1. bare W(100), one impact of a neutral 8 eV He atom, incident along the normal, on a line that passes 1.63 Å from W at the top and 1.06 Å from W 1.5 Å below the top, slab at 0 K, depths below the host's highest atom, negative above it: r2SCAN molecular dynamics (remark: one trajectory, not a mean) E_k(projectile) at t = 0.7 fs 7.95 eV, E_k(projectile) at t = 4 fs 7.83 eV, E_k(projectile) at t = 7.4 fs 7.53 eV, E_k(projectile) at t = 10.8 fs 6.83 eV, E_k(projectile) at t = 14.6 fs 5.32 eV, E_k(projectile) at t = 19 fs 3.49 eV
2. (0001) graphite surface, one impact of a neutral 30 eV Ar atom, incidence: normal, impact parameters: 0.70 Å and 0.72 Å (two first-layer C atoms), slab temperature: 0 K, depth origin: topmost host atom, positive downward: r2SCAN molecular dynamics (remark: one trajectory, not a mean) E_k(projectile) at t = 71 fs 1.21 eV, E_k(projectile) at t = 96.4 fs 1.47 eV, E_k(projectile) at t = 118 fs 1.89 eV, E_k(projectile) at t = 137.3 fs 2.12 eV, E_k(projectile) at t = 156.9 fs 2.15 eV
3. clean Pt(111) surface, one impact of a neutral 4 eV Xe atom, 45° off normal, 0 K slab, initial line of flight 1.61 and 1.20 Å from two Pt atoms of the top layer, depth z positive into the slab from the outermost host atom: r2SCAN molecular dynamics (remark: one trajectory, not a mean) E_k(projectile) at t = 1.3 fs 4.06 eV, E_k(projectile) at t = 27.2 fs 4.10 eV, E_k(projectile) at t = 53.6 fs 4.12 eV, E_k(projectile) at t = 80.1 fs 4.05 eV, E_k(projectile) at t = 107.2 fs 3.53 eV, E_k(projectile) at t = 130.8 fs 2.62 eV
4. amorphous SiO2 with free OH at a surface density of 1.4 groups/nm², one impact of a neutral 15 eV Ar atom, incident along the normal, aimed at a point 0.1 Å from the highest Si atom, on a line that passes 1.28 Å from O at the top and 1.96 Å from H 0.1 Å above the top, slab at 0 K, depths below the host's highest atom, negative above it: r2SCAN molecular dynamics (remark: one trajectory, not a mean; a learned potential made the glass) E_k(projectile) at t = 64.3 fs 2.26 eV, E_k(projectile) at t = 82.3 fs 2.56 eV, E_k(projectile) at t = 100.3 fs 2.56 eV, E_k(projectile) at t = 118.3 fs 2.56 eV
5. clean (-111) surface of monoclinic HfO2, one impact of a neutral 15 eV Ar atom, incident along the normal, on a line that passes 0.80 Å from O 1.2 Å below the top and 1.59 Å from Hf 1.2 Å below the top, slab at 0 K, at the moment of the greatest force on the projectile: r2SCAN molecular dynamics (remark: the total energy wasn't well conserved; one trajectory, not a mean) projectile kinetic energy 1.56 eV
6. Si(100)-(2×1), with one Br on each dimer atom, one impact of a neutral 15 eV Ar atom, incident along the normal, on a line that passes 0.93 Å from Br 2.1 Å above the top and 0.70 Å from Si at the top, slab at 0 K, depths below the host's highest atom, negative above it: r2SCAN molecular dynamics (remark: one trajectory, not a mean) E_k(projectile) at t = 1.3 fs 15.02 eV, E_k(projectile) at t = 8.9 fs 14.97 eV, E_k(projectile) at t = 16.6 fs 14.34 eV, E_k(projectile) at t = 24.8 fs 10.52 eV, E_k(projectile) at t = 33.1 fs 4.14 eV, E_k(projectile) at t = 37.8 fs 3.90 eV